DFT results

| formula | space group | system | functional | remark | static permittivity |
|---|---|---|---|---|---|
| gallium aluminum arsenide GaAlAs₂ | #160 | under biaxial strain of -2.4% in the (0001) plane, other dimensions fixed | PBEsol | doubtful | 12.8 |
| GaAl₂PAs₂ | #156 | under biaxial strain of +0.75% in the (0001) plane | PBE | doubtful | 12.6 |
| zincblende germanium carbide | #216 | - | PBE+D3(BJ) | - | 11.0 |
| Sr2TiGeO6 | Fm-3m | - | PBEsol | - | 37.9 |
| defect chalcopyrite cadmium indium telluride | - | - | LDA | doubtful | 13.8 |
| scandium gallium aluminum sulfide ScGa₂AlS₆ | #146 | - | PBEsol | - | 24.4 |
| potassium indium sulfide KInS₂ | #166 | under biaxial strain of +1.5% in the (0001) plane, other dimensions fixed | PBEsol | - | 13.8 |
| delafossite LuAgO₂ | - | under uniaxial strain of +1.5% in the [112̄0] direction | PBEsol | - | 11.1 |